Calculated properties

| formula | space group | case | functional | remark | result |
|---|---|---|---|---|---|
| carbon-doped Si₃Ge (P-4m2) containing 3.8×10²⁰ cm⁻³ of substitutional C_Si (1.04% of that sublattice) | - | ordered alloy, periodic array of neutral dopants, site beside 4 Si, at the undoped r2SCAN lattice, site symmetry -42m, no spin-orbit coupling | LAK on r2SCAN geometries | the same calculation in HSE06 missed its lab check; another form is close in energy, and other methods may prefer it | calculated doped-minus-undoped band gap difference using the host-like band edges -0.020 eV |
| P substituting for Si near the interface between Si₄O₅N₂ and Si(001) | - | 1.6 Å into the amorphous Si4O5N2 from interface 2, at a site bonded to 1 N + 3 O | TASK | one site in one model; shallow levels aren't counted | stable charge state throughout the Si band gap 1 e |
| HfO₂ | Pca2₁ | polar orthorhombic structure, axes b < c < a, in shear on (001) along [010], other stresses relaxed | DFT (PBEsol) | - | true shear stress τ at γ = 1.4% 1.31 GPa; true shear stress τ at γ = 3.5% 3.25 GPa; true shear stress τ at γ = 7% 6.32 GPa; true shear stress τ at γ = 8.8% 7.72 GPa; true shear stress τ at γ = 10.5% 8.81 GPa; true shear stress τ at γ = 10.9% 8.97 GPa |
| gaseous BH2(OH2) | - | name: aquadihydridoboron | CCSD(T)//ωB97X-D3(BJ) | not checked against measurements; the neutral has a lower form; this method's vertical and adiabatic electronic energies are in an impossible order, so at least one is poor | EA (adiabatic, anion made up of loosely associated fragments) 3.53 eV |
| H–Si(100)(2×1) with one Si–H bond per dimer atom | - | Cl atom (bonded to Mo; Cl-Mo 2.27 Å) of intact adsorbed MoOCl4, coverage 0.85 per nm² | r2SCAN ΔSCF on r2SCAN+rVV10 geometries | not checked against measurements; partly dissociated, with a bond stretched by over 18%; at best metastable, as a reacted form is lower; a bond of the surface opens | Cl 2p3/2 binding energy shift relative to Cl bonded to Mo in gas-phase MoOCl₄ -2.75 eV; ΔBE_initial(Cl 2p3/2) vs. Cl bonded to Mo in MoOCl₄(g) -1.65 eV; final-state contribution to the Cl 2p3/2 core-level shift relative to Cl bonded to Mo in gas-phase MoOCl₄ -1.10 eV |
| sapphire (Al₂O₃) | - | C_O, net spin 0 μB at charge +2 and 1 μB at charge +1 | HSE06 hybrid DFT | it has rearranged away from the named sites; one charge is never the lowest (negative U) | total mass-weighted distortion ΔQ (+2/+1) 3.46 amu^½ Å; maximum displacement of any atom between the q = +2 and q = +1 geometries 0.56 angstrom |
| bare CoSi2(111), ending in a Si-Co-Si trilayer | - | ordered monolayer of the amine C10H6F17N (R-NH2 → RNH2*, R = 1H,1H,2H,2H-perfluorodecyl) | rev-vdW-DF2 | not checked against measurements; a small difference, which magnifies errors | differential reaction energy per molecule from 2.34 to 2.73 molecules/nm² (negative = favorable) -1.2 eV; differential reaction energy per molecule from 2.73 to 3.28 molecules/nm² (negative = favorable) -0.5 eV |
| 2H-WSe₂ | - | Ti_W, net spin 0 μB at charge 0 and 1 μB at charge -1 | HISS | the spin is unsure; the carrier changes its orbital on the way; such barriers missed their lab check, and real ones can be far lower | Marcus hole-capture barrier, q = -1 0.08 eV |
| reaction Ru(dmbd)(CO)3* → Ru(CO)3* + dmbd* on Ru(0001) precovered with 10.1 H per nm² | - | 1.59 nm² cell, dmbd: 2,3-dimethylbutadiene | harmonic transition-state theory on r2SCAN+rVV10//rev-vdW-DF2 | the same calculation in rev-vdW-DF2 missed its lab check on clean surfaces' barriers; a ligand is bound by another atom than usual; the search may have missed a lower arrangement of the layer; a lower path may have been missed; only an estimate, as no saddle converged; may be too fast, as any rise to the separated fragments isn't counted | log10(k_1/s⁻¹), forward step, T = 200 °C 3.5; log10(k_1/s⁻¹), forward step, T = 300 °C 5.5; log10(k_1/s⁻¹), forward step, T = 400 °C 6.8 |
| AlN(0001) with 0.75 F per top-layer Al atom | - | C atom (bonded to N and Al of the surface) of reacted CF2 (split into C (on Al and N) and 2 × F (on Al)), coverage 1.00 per nm² | r2SCAN ΔSCF on r2SCAN+rVV10 geometries | its lab check passed, but had no case like this; the slab has an unscreened polarization field; the slab's own field lowers the top's lines by roughly 0.55 eV against the substrate's; other products may be lower; less sure, as electrons probably drifted into a level that the hole pulls down | C 1s core ionization energy (relative to the vacuum level of the surface with no adsorbate, calibrated using one experimental peak) 292.86 eV |
| RhAl | Pm-3m | in shear on (110) along [001], other stresses relaxed | RPBE | the same calculation in r2SCAN missed its lab check; in r2SCAN an instability sets in before the peak | ideal shear strength τ_max (first peak of true stress vs. strain) 14.5 GPa |
| bixbyite In₂O₃ | Ia-3 | Ge_In–Zn_In complex, charge 0, on the In site with 6 O at 2.18 Å and the In site with 6 O at 2.13 to 2.23 Å, atom: Ge with 6 O at 1.88 to 2.00 Å, part of the defect | HSE06 ΔSCF on r2SCAN geometries | such values missed their lab check | Ge 2p BE shift referenced to the germanium-on-indium defect with charge +1 -0.53 eV |
| ZB GaAs | - | Te_As–V_Ga complex, charge 0, spin 1, about C3v symmetry, nucleus: As with 4 Ga at 2.45 to 2.47 Å, 4.11 Å from the atom with the most spin, mean of 3 alike | r2SCAN on HSE06 geometries | the ground state is unsure; probably depends on the cell's size; the isotropic part lacks core polarization; in a test radical the isotropic part was over 25% off the all-electron value | ⁷⁵As isotropic hfcc 6.28 MHz; ⁷⁵As anisotropic hyperfine constant b (A∥ = a + 2b) 6.32 MHz |
| SiGe (F-43m) with Zn on 6.25% of the Si sites (1.5×10²¹ cm⁻³) | - | ordered alloy, periodic array of neutral dopants, at the undoped r2SCAN lattice, no spin-orbit coupling | LAK on r2SCAN geometries | not checked against measurements | CBM-referenced L-valley energy of the dopant-free host 0.451 eV; shift of the L-point conduction band valley relative to E_C after doping 0.042 eV |
| the gas-phase dissociation LaCl2(OSiMe3) → LaCl(OSiMe3) + Cl | - | - | r2SCAN-D4//ωB97X-D3(BJ) | not checked against measurements | bond cleavage energy at 0 K 5.23 eV |
| zinc-blende BP | - | Ge_P, charge -1 | HSE06 (partly with r2SCAN force constants) + T-matrix | not checked against measurements | lowest resonance frequency in phonon scattering from the phase shifts, including broad resonances 6.0 THz |
| alpha-quartz SiO₂ | - | Bi_Si, charge 0, spin 1/2, about C1 symmetry, nucleus: O with 1 Si at 1.62 Å and 1 Bi at 2.11 Å, with the most spin | r2SCAN on HSE06 geometries | in a test radical the isotropic part was over 25% off the all-electron value | ¹⁷O isotropic hyperfine coupling constant -89.3 MHz; electron–nuclear dipolar coupling constant T for ¹⁷O (A∥ = A_iso + 2T) -50.3 MHz |
| diamond (Fd-3m) with 1.56% of the C atoms replaced by Ga (2.8×10²¹ cm⁻³) | - | periodic array of neutral dopants, at the undoped r2SCAN lattice, site symmetry -43m | r2SCAN meta-GGA | not checked against measurements | average bond length around Ga 1.782 angstrom; displacement of the Ga atom from its ideal lattice site 0.00 angstrom; mean undoped-host bond length at the substitution site 1.541 angstrom |
| indium gallium oxide (amorphous, 3 In per 1 Ga) | - | O atom (bonded to 3 In; 3.06 Å from the defect) at an O vacancy holding one H (charge +1; as H on metal; the missing O was bonded to 3 In and 1 Ga; nearest metals In at 2.1 Å, Ga at 2.2 Å, In at 2.2 Å, In at 2.5 Å and In at 3.4 Å) | HSE06 on r2SCAN geometries | such values missed their lab check; a learned potential made the glass | ¹⁷O quadrupole coupling C_Q (eQV_zz/h) 5.02 MHz |
| amorphous multicomponent oxide with In, Ga and Zn cations in a mole ratio of 3:2:1 | - | O atom (bonded to 2 In and 1 Zn at 1.96 to 2.12 Å), defect-free, quenched sample 3 | HSE06 on r2SCAN geometries | such values missed their lab check; a learned potential made the glass | ¹⁷O quadrupole coupling C_Q (eQV_zz/h) 5.44 MHz |
| ordered Ga₀.₁₂₅Al₀.₈₇₅N | Cm | Na_Al, an ordered alloy, on the 2a site with 4 N neighbours at a mean 1.90 Å, with the pure elements as reservoirs | HSE06 hybrid DFT | a lower state may be missing; not checked against measurements | defect formation energy at mid-gap 5.76 eV; favoured charge state with the Fermi energy at the middle of the band gap -2 e; E_f(q = -1, E_F = E_VBM) 9.17 eV; E_f(q = -2, E_F = E_VBM) 10.99 eV |
| Ga vacancy near the Al₂SiO₅/GaN(0001) interface | - | 1.5 Å into the GaN from interface 2, the N face, (000-1), of GaN against Al2SiO5, at a site bonded to 4 N | HSE06 hybrid DFT | one site in one model; not converged with the cell's size; this method missed its lab check; includes rebonding | vertical trap level above E_V of GaN, charge state -2 → -3 4.14 eV; reorganisation energy released in charge state -3 after vertical charge transition from -2 1.16 eV; vertical trap level above E_V of GaN, charge state -3 → -2 1.96 eV; reorganisation energy released in charge state -2 after vertical charge transition from -3 1.02 eV; mass-weighted distortion ΔQ (-2/-3) 2.5 amu^½ Å |
| gallium zinc oxide (amorphous, 1 Ga per 1 Zn) | - | O atom (bonded to 2 Ga and 1 Zn; 3.72 Å from the defect) at an O vacancy with one H 2.4 Å away (charge -1; as H on metal; the missing O was bonded to 1 Ga and 2 Zn; the metals nearest to the vacant site are Ga at 1.4 Å, Zn at 1.6 Å, Zn at 1.7 Å, Ga at 3.3 Å and Ga at 3.4 Å) | HSE06 on r2SCAN geometries | such values missed their lab check; a learned potential made the glass; metals trap two of the electrons | ¹⁷O quadrupole coupling C_Q (eQV_zz/h) 6.38 MHz |
| WC | P-6m2 | one S atom captured by the W monovacancy, S next to 2 C, including the vacancy's formation, S taken from S2 gas, removed W referred to the pure element | r2SCAN meta-GGA | not checked against measurements | energy of solution ΔE_sol (ZPE not included) 6.29 eV; ZPE-corrected solution energy 6.32 eV |